[PBE0-D3(BJ)//ωB97X-D3(BJ)] gaseous SiH(NHtBu)2, name: bis(tert-butylamido)hydridosilicon (remark: not checked against measurements): vertical ionization energy = 6.62 eV, adiabatic ionization energy = 5.25 eV, vertical electron affinity = 0.12 eV, adiabatic electron affinity = 0.89 eV, anion vertical detachment energy = 1.52 eV
[harmonic transition-state theory on r²SCAN+rVV10//rev-vdW-DF2] the reaction CH3CH(CH3)NCCHNC(CH)CH3* → CH3CH(CH3)NCCHNC(C)CH3* + H* on Al/Co-terminated CoAl(110) (remark: the same calculation in rev-vdW-DF2 missed its lab check on barriers; the slab's lower magnetic state isn't used): log10 of the backward rate constant in s⁻¹ (300 °C, per site at unit coverages) = 5.4
[r2SCAN meta-GGA] Tl in Im-3m, r2SCAN structure (remark: the lattice has imaginary phonons at 295 K in one or more functionals): mean Fermi velocity = 13.8 ×10⁵ m/s
[r2SCAN meta-GGA] amorphous multicomponent oxide with In, Ga and Zn cations in a mole ratio of 5:1:6, O atom (bonded to 1 In and 3 Zn; 3.69 Å from the defect) at an O vacancy holding one H (charge -1; as H on metal; the missing O was bonded to 2 In and 2 Zn; nearest metals In at 1.6 Å, In at 1.9 Å, In at 2.5 Å, Zn at 2.5 Å and Zn at 2.8 Å) (remark: not checked against measurements; a learned potential made the glass; it may ionize in a larger cell; metals trap two of the electrons, and in HSE06 such forms are almost never as stable as charge +1; includes a lasting rearrangement of the glass; without the cell's charged background, about 0.2 eV higher per unit of positive charge; with the core hole its sign may differ): initial-state O 1s binding-energy shift (relative to its element's mean in the defect-free film) = -0.08 eV, initial-state O 1s binding-energy shift (relative to the same atom without the defect) = -0.08 eV
[RPBE//r²SCAN+rVV10] Mo(110) with 0.9 Cl per nm² on its terrace, etch step *MoO2Cl + *Cl → MoO2Cl2(g) (the Mo is an adatom, and takes Cl from the terrace), 1.12 nm² cell (remark: not checked against measurements; a higher saddle may lie on the way): activation barrier = 0.76 eV, reverse barrier (from the adsorbed products) = 0.03 eV, overall barrier (largest rise from any state to a later one, desorption included) = 3.35 eV
[transition-state theory on HSE06-D3(BJ)//r²SCAN+rVV10] (2×1)-reconstructed Si(100) carrying one H on every dimer atom, etch step Cl2(g) → Cl (held as an anion, near the surface but with no covalent bond to it) + Cl (on a further Si and a further Si), with the surface's Si-Si parted (the first reaction of Cl2 near the Si-Si back bond of (*Si)2SiCl2; once the site has reacted with 1 HCl), 1.18 nm² slab cell (remark: r2SCAN+rVV10 missed its lab check on barriers; a lower path may exist; another bond may react more easily): log10 of the rate of crossing the barrier in s⁻¹ (from the gas at 1 Torr, per free site, 25 °C) = -3.3, log10 of the rate of crossing the barrier in s⁻¹ (from the gas at 1 Torr, per free site, 250 °C) = -1.0, log10 of the rate of crossing the barrier in s⁻¹ (from the gas at 1 Torr, per free site, 600 °C) = 0.4, log10 of the rate constant of crossing the barrier in s⁻¹ (from the adsorbed state, 25 °C) = 1.7, log10 of the rate constant of crossing the barrier in s⁻¹ (from the adsorbed state, 250 °C) = 5.9, log10 of the rate constant of crossing the barrier in s⁻¹ (from the adsorbed state, 600 °C) = 8.2
[r²SCAN+rVV10] single Ga atom on free-standing ML 1H-WS2 with one empty S column (remark: not checked against measurements): barrier to pass through the sheet from where it lands = 3.59 eV
[transition-state theory on optB88-vdW//r²SCAN+rVV10 (no better than guessing on published processes)] bare Mo(110) versus amorphous Ta2O5 with 4.7 OH per nm², initial uptake of MoO2Cl2 after the inhibitor bis(dimethylamino)dimethylsilane (100 Pa; a layer with a one-molecule gap in each cell wherever it stays), precursor at 10 Pa (remark: r2SCAN+rVV10 missed its lab check on sticking probabilities; first steps on ideal surfaces, not a film's selectivity; one patch of a glass that a learned potential made; the slab has a lower form; this approach missed its lab check on selectivity; uptake on Mo(110) is rough): log10 of the uptake rate on Mo(110) over that on Ta2O5 (250 °C) = 3.2
[ωB97M-V//ωB97X-D3(BJ)] gaseous GeMe3I, name: iodotrimethylgermane: change in the cation's energy on relaxing from the neutral's geometry = -0.30 eV
[RPBE-D3//r²SCAN+rVV10] HfF4 on unpassivated Cu2O(111), adsorbed without dissociation, 0.81/nm² (remark: not checked against measurements; distant slab atoms move, so it may depend on the cell's size; the surface is metastable, as it has a lower form): adsorption energy (negative if bound) = -1.61 eV
[PBEsol (partly with r²SCAN force constants) + T-matrix and Boltzmann transport] alpha-Al2O3 in R-3c, No. 167, Fe incorporated on the Al sublattice (FeAl), charge state +2, 3 unpaired electrons, free-carrier scattering neglected, directionally averaged (remark: the same calculation in r2SCAN missed its lab check on dopants that give free carriers; the defect's scattering is probably a little low; leaves out scattering by the defect's spin or reorientation): lattice thermal conductivity at 300 K (1e17 defects/cm³) = 36.5 W/(m K), lattice thermal conductivity at 300 K (1e18 defects/cm³) = 36.4 W/(m K), lattice thermal conductivity at 300 K (1e19 defects/cm³) = 35.7 W/(m K), lattice thermal conductivity at 300 K (1e20 defects/cm³) = 31.1 W/(m K), lattice thermal conductivity at 300 K (1e21 defects/cm³) = 18.9 W/(m K)
[rev-vdW-DF2] one Cu atom filling a single Mo vacancy 2.4 Å beneath the Si-terminated (110) facet of Mo3Si: height of Cu above the clean surface's top atoms = -2.46 Å, displacement of Cu from the lattice site = 0.13 Å, distance from Cu to the nearest Si = 2.39 Å, distance from Cu to the nearest Mo = 2.53 Å, Bader charge of Cu = -0.19 e, largest displacement of a host atom = 0.26 Å
[r²SCAN+rVV10//rev-vdW-DF2] reaction cyclo[C(CH2CH3)(SiCl)CHCHCHCH]* → (EtCp)* + SiCl* on Ni/Si-terminated NiSi(010) (axes b < a < c) (remark: not checked against measurements): reaction energy (each species adsorbed separately) = -0.54 eV
[ωB97M-V//ωB97X-D3(BJ)] BCl⁻ formation from gaseous BCl(PH3) by electron-induced dipolar dissociation with loss of PH3⁺ (remark: not checked against measurements; a ground state's spin is unsure; the neutral has a lower form): thermochemical threshold energy at 0 K = 9.99 eV
[PBE0-D3(BJ)] gas-phase reaction In(NEt2)3 → In(NEt2)2 + NEt2 (remark: not checked against measurements): bond dissociation enthalpy at 298 K = 211.5 kJ/mol, reaction entropy at 298 K and 1 bar = 212 J/(mol K)
[LAK + Boltzmann transport with a constant mean free path] RhBe in Pm-3m, r2SCAN structure (remark: the same calculation in r2SCAN missed its lab check): apparent carrier density from the size of the mean Hall coefficient at 295 K = 4.39 ×10²² cm⁻³, Hall mobility at 295 K per nm of mean free path = 2.52 cm²/(V s)
[transition-state theory on r²SCAN+rVV10] pristine InP(110), reaction AsH3(g) → AsH2* + H* (dissociative adsorption; AsH2 goes to the In atom and H to the P atom) at two bonded surface atoms (bare In and bare P), A_cell = 1.47 nm² (remark: this method missed its lab check on barriers): log10 of the rate of crossing the barrier in s⁻¹ (from the gas at 1 Torr, per free site, 400 °C) = -0.4, log10 of the rate of crossing the barrier in s⁻¹ (from the gas at 1 Torr, per free site, 550 °C) = 0.2, log10 of the rate of crossing the barrier in s⁻¹ (from the gas at 1 Torr, per free site, 700 °C) = 0.7, log10 of the rate constant of crossing the barrier in s⁻¹ (from the adsorbed state, 400 °C) = 5.0, log10 of the rate constant of crossing the barrier in s⁻¹ (from the adsorbed state, 550 °C) = 6.3, log10 of the rate constant of crossing the barrier in s⁻¹ (from the adsorbed state, 700 °C) = 7.3
[r²SCAN ΔSCF on r²SCAN+rVV10 geometries] bare Co(0001) surface, surface Co atom (bonded to H and 9 Co, and to S of the adsorbate; 0.2 Å above the adsorbate-free surface's top heavy atom) beside reacted MeSH (split into CH3S (on Co) and H (on Co)), surface concentration Γ = 1.19 nm⁻² (remark: its lab check passed, but had no case like this; its calibration, in a metal, may not carry over; other products may be lower; about the mean of a spin-split line): core-level Co 2p3/2 binding energy (from the Fermi level, calibrated to one measured line) = 778.32 eV
[r²SCAN+rVV10] Ta2O5 in non-crystalline form, one N2 molecule, saddle point at a single cell's diffusion bottleneck, in an Ta6O6 ring, centered 1.48 Å from the closest atom of the guest-free glass, closest contact d(N–O) = 2.38 Å (remark: a learned potential made the glass; bonds of the glass change; a lower path may be missing): harmonic wavenumber of the guest with the glass held still (highest mode) = 2380 cm-1, harmonic wavenumber of the guest with the glass held still (2nd highest mode) = 360 cm-1, harmonic wavenumber of the guest with the glass held still (3rd highest mode) = 300 cm-1, harmonic wavenumber of the guest with the glass held still (4th highest mode) = 270 cm-1, harmonic wavenumber of the guest with the glass held still (5th highest mode) = 250 cm-1
[ωB97M-V//ωB97X-D3(BJ)] gaseous CoH(NH2)(CO)3 (remark: a species has a lower, rearranged form): ground-state spin multiplicity = 2
[PBEsol + Boltzmann transport with a constant mean free path] hexagonal Laves phase ZrOs2, r2SCAN-relaxed structure (remark: the same calculation in r2SCAN missed its lab check): apparent carrier density from the size of the mean Hall coefficient at 295 K = 6.25 ×10²² cm⁻³, Hall mobility at 295 K per nm of mean free path = 0.625 cm²/(V s)
[r2SCAN meta-GGA] amorphous multicomponent oxide with In, Ga and Zn cations in a mole ratio of 10:1:1, O atom (bonded to 4 In; 3.53 Å from the defect) at interstitial H (charge +1; as a hydroxyl; nearest metals In at 2.5 Å, In at 2.6 Å, In at 2.6 Å, In at 2.9 Å and In at 3.1 Å) (remark: such values missed their lab check; a learned potential made the glass): quadrupole coupling C_Q of ¹⁷O = 2.67 MHz, field-gradient asymmetry η = 0.41
[r²SCAN+rVV10 with PBEsol's Born charges and ε∞] Ba-substituted perovskite SrTiO3 (1 Ba on Sr sites per 4 formula units), (001) film at +3% biaxial strain, space group Pmm2, pseudocubic axes a ≤ b, single domain at 0 K and fixed strain (remark: this method missed its lab check; for one orientation of the dopants; the cell is polar, so this may be a frozen ferroelectric's response; its symmetry isn't settled; omits the quantum motion that keeps real SrTiO3 non-polar): permittivity between fields of ±1 MV/cm (normal to the film) = 64.2, polarization induced by 1 MV/cm (normal to the film) = 5.60 μC/cm², energy density stored at 1 MV/cm (normal to the film) = 2.76 J/cm³
[HSE06 (relaxed in HSE06)] oxygen vacancy in 1:3:2 amorphous In-Ga-Zn oxide (In:Ga:Zn cation ratio), simulation cell of 168 atoms, sample ID 3 (remark: a learned potential made the glass; not checked against measurements; the RPA puts such levels lower in energy): transition level below conduction band (+2/0, between each charge's most stable site) = 0.30 eV
[rev-vdW-DF2] (10-10) surface of AlN with one NH2 group bonded to each outermost aluminum and one hydrogen atom to each outermost nitrogen, band of the N-H stretch of hydrogen-bonded NH2 bonded to Al (one mode per cell) at the reacting site after the step N-H* + SiMe3(NMe2) → N-SiMe3* + HNMe2, 0.9 nm² per periodic cell (remark: the product may have lower forms): harmonic wavenumber = 3322 cm-1
[rev-vdW-DF2] dissociation of adsorbed Ti(C6H6)2 into adsorbed Ti(C6H6) and C6H6 on the Si-terminated C54 TiSi2(111) surface (remark: this method missed its lab check; the saddle is mainly another motion than the bond's breaking): activation barrier from the adsorbed reactant = 0.80 eV, energy of the transition state relative to the gas-phase reactant = -0.26 eV
[PBE0-D3(BJ)/SMD//B3LYP-D4] the aqueous reaction HF + SiF(OH)(SiH3)2 → SiF2(OH)(SiH3) + SiH4, undissociated molecules at 1 mol/L in pure water, no explicit solvent (remark: checked against only a few measurements; the continuum hydrates HF too weakly): Gibbs energy of reaction at 25 °C = -139.0 kJ/mol
[B2GP-PLYP-D3(BJ)//ωB97X-D3(BJ)] the gas-phase ion-pair formation e⁻ + MgCl(NHtBu) → Mg(NHtBu)⁺ (rearranged) + Cl⁻ + e⁻ (remark: not checked against measurements): thermochemical threshold energy at 0 K = 7.93 eV
[transition-state theory on rev-vdW-DF2//r²SCAN+rVV10] pristine Ru(0001), tricarbonyl(1,3-cyclohexadiene)ruthenium adsorbed on a full inhibitor layer of pyridine (bound by pyridine → pyridine*; 2.5 per nm²), less one molecule per cell,, in-plane cell area 1.57 nm² (remark: not checked against measurements; with estimated vibrations): Arrhenius activation energy of molecular desorption (250 °C) = 3.41 eV, log10 of the rate constant of molecular desorption in s⁻¹ (150 °C) = -19.7, log10 of the rate constant of molecular desorption in s⁻¹ (250 °C) = -11.9, log10 of the rate constant of molecular desorption in s⁻¹ (350 °C) = -6.7
[B3LYP-D4/C-PCM] intermediate in the aqueous cleavage of the Si-H bond of SiH(SiH3)2-H (a cluster model of silicon) by F⁻, 2 further explicit waters, etchant at 1 mol/L, associative path; at this point: adduct: Si-H distance (bond to the leaving group) = 1.569 Å, Si-F distance (new bond) = 1.931 Å, angle between the new bond and the bond to the leaving group = 178 degrees
[detailed balance with unit sticking on optB88-vdW//rev-vdW-DF2] Al(CH3)2F on Al/Ir-terminated IrAl(110) (remark: the same calculation in rev-vdW-DF2 missed its lab check on binding energies): log10 of the desorption rate constant in s⁻¹ (200 °C) = -1.9, log10 of the desorption rate constant in s⁻¹ (300 °C) = 1.6, log10 of the desorption rate constant in s⁻¹ (400 °C) = 4.1
[r2SCAN meta-GGA] amorphous multicomponent oxide with In, Ga and Zn cations in a mole ratio of 1:1:4, 84 O atoms, non-defective cell, melt-quench realization 2 (remark: such values missed their lab check; a learned potential made the glass): mean size of the quadrupole coupling C_Q of ¹⁷O (over all) = 2.97 MHz, mean size of the quadrupole coupling C_Q of ¹⁷O (over the 22 bonded to 3 metals) = 4.37 MHz, mean size of the quadrupole coupling C_Q of ¹⁷O (over the 62 bonded to 4 metals) = 2.47 MHz